According to r²SCAN, Pca2₁ HfO2 with Sc on 6.25% and V on 6.25% of the cation sites (zero external stress, random alloy modelled by one Hf28Sc2V2O64 SQS) has an average clamped static dielectric constant of 27.8, a clamped static relative permittivity along a (long axis) of 22.5, an ε_b at fixed strain (static) of 30.4 and a static dielectric constant along the polar c axis at fixed strain of 30.6.

According to RPBE ΔSCF on r2SCAN+rVV10 geometries, an O atom (in a molecule with no bond to the surface; bonded to H and C; accepting an H bond from O, donating an H bond to O) of intact adsorbed MeOH on TiN(111) covered by 2/3 ML O + 1/3 ML OH, both on the N sites that continue the bulk lattice (adsorbed at a surface density of 1.08 × 10¹⁴ per cm²) (remark: not checked against measurements; an idealized termination; the hole is probably overscreened in this small cell) has a core-level O 1s binding-energy shift (relative to O bonded to H and C in gaseous MeOH, after adding the adsorbate-free surface's work function) of -2.20 eV.

According to DD-PBE0 on HSE06 geometries, a zirconium substitutional on lanthanum complexed with an aluminum substitutional on lanthanum (ZrLa–AlLa) in A-type La2O3 (charge 0, spin 1/2, about Cs symmetry, nucleus: La with 7 O at 2.37 to 2.78 Å, 6.43 Å from the atom with the most spin, mean of 2 alike) (remark: hardly checked against measurements for such a metal; this charge is never the stable one; the isotropic part lacks core polarization) has an isotropic HFCC for lanthanum-139 of 8.18 MHz and a ¹³⁹La dipolar hyperfine term A_dip (A∥ = A_iso + 2A_dip) of -0.14 MHz.

At the DD-PBE0 on HSE06 geometries level, ruthenium in an interstitial position (Ru_i) in 4H-SiC (P63mc) (4H polytype, charge +1, spin 1/2, about Cs symmetry, nucleus: Si with 4 C at 1.78 to 2.01 Å and 1 Ru at 2.17 Å, 2.17 Å from the atom with the most spin, mean of 2 alike) (remark: the isotropic part lacks core polarization) shows an isotropic hyperfine interaction with the ²⁹Si nucleus of -1.69 MHz and a ²⁹Si anisotropic hyperfine parameter b (with A∥ = a + 2b) of -6.81 MHz.

At the r2SCAN+rVV10//rev-vdW-DF2 level, AlI3 on Al-terminated Al3Ta(110) with a preadsorbed CH3 density of 8.6 × 10¹⁴ cm⁻² (cell cross-section 1.4 nm^2) (remark: the layer has a lower arrangement that the search missed; a rough estimate, and no saddle; the path's top lies elsewhere) shows an adlayer penetration energy, referenced to the gas-phase molecule of 1.85 eV.

According to HISS, interstitial Ga near the a-Al2O3/a-InGaZn4O7 interface (0.2 Å into amorphous Al2O3 from interface 1, bonded to 4 O at charge +3 and to 3 O + 2 Zn at charge +1) (remark: one site in one model; includes a wider rearrangement of the stack; the defect moves or rebonds away from this site; not converged with the cell's size; its depth differs with its charge; the same calculation in HSE06 missed its lab check) has a trap energy E_T − E_V for the +3/+1 transition, with respect to the a-InGaZn4O7 valence band of 3.00 eV.

At the r2SCAN+rVV10//rev-vdW-DF2 level, the surface step chd* → cyclo[CH2CHCHCHCHCH]* + H* on the Mo(110) surface carrying 10.7 preadsorbed F per nm² (1.12 nm² cell, chd: 1,3-cyclohexadiene) (remark: the same calculation in rev-vdW-DF2 missed its lab check on clean surfaces' barriers; the layer has a lower arrangement that the search missed; the layer rearranges into a higher form than its reference, and a lower one may exist) shows a change in transition-state energy from the clean surface, with both energies relative to the gas of 0.45 eV.

According to a mean-field microkinetic model on optB88-vdW//rev-vdW-DF2 (worse than guessing on published processes), thermal ALD of Mo2N on Mo/N-terminated β-Mo2N(001) from MoF5, then NH3, then H2 (doses: 10 Pa for 2 s then 100 Pa for 10 s then 100 Pa for 10 s, with 5 s purges) (remark: this model missed its lab check; the model lacks some of a nitride's states, so a lack of growth may be false; growth from the precursor alone may be false; saturation is unsure, as dense layers rebuild the surface; no growth of Mo2N; that may be false, as this functional puts deposition too far uphill) has a net Mo growth per cycle at 100 °C of 0.00 atoms/nm², a net N growth per cycle at 100 °C of 0.00 atoms/nm², a net Mo growth per cycle at 300 °C of 0.00 atoms/nm² and a net N growth per cycle at 300 °C of 0.00 atoms/nm².

At the r2SCAN ΔSCF level, a Zn atom (with a share of the trapped electrons; neighbours O at 1.89, 2.05 and 2.07 Å; nearest metal In at 2.46 Å; 3.06 Å from the defect) at an O vacancy holding one H (charge -1; as H on metal; the missing O was bonded to 3 Zn; nearest metals Zn at 1.7 Å, Zn at 1.7 Å, Zn at 2.8 Å, Zn at 3.1 Å and In at 3.1 Å) in amorphous ternary oxide containing indium and zinc in a mole ratio of 1 to 2 (remark: not checked against measurements; a learned potential made the glass; it may ionize in a larger cell; metals trap two of the electrons, and in HSE06 such forms are almost never as stable as charge +1; includes a lasting rearrangement of the glass; without the cell's charged background, about 0.2 eV higher per unit of positive charge) shows a Zn 2p BE shift vs. mean Zn BE of the defect-free film of -0.39 eV.

At the PBE0-D3(BJ)//ωB97X-D3(BJ) level, the gas-phase ligand exchange Mo((CH3)3CN)2Cl2 + SiH3N(CH3)2 → Mo((CH3)3CN)2(N(CH3)2)Cl + SiH3Cl (remark: not checked against measurements) shows a ΔH_rxn at 298 K of 3.7 kJ/mol.

At the optB88-vdW//rev-vdW-DF2 level, the reaction of adsorbed Hf(NH)Cl4 to give adsorbed Hf(HCl)NCl3 on a slab of HfN(100) terminated by Hf/N (remark: this method puts whole depositions too far uphill) shows a reaction energy E_rxn, non-interacting separate adsorbates of 2.33 eV.

According to rev-vdW-DF2, the SnSSe/HfSe2 heterobilayer (SnSSe on top, ordered S-Sn-Se from the bottom) at the midpoint between the AbC AcB and AbC BaC stackings (sites labeled bottom to top, uppercase for anions and lowercase for cations, strained to the same lattice parameter) (remark: not checked against measurements; rough, as the gap is nearly or fully closed) has a change in electrostatic potential from the bottom vacuum to the top vacuum of 258.0 mV.